Simulation summary

Formula; Symmetry; Method; Formation enthalpy [eV/atom]
BaHgGa2Al; I-4m2; HSE06; -0.42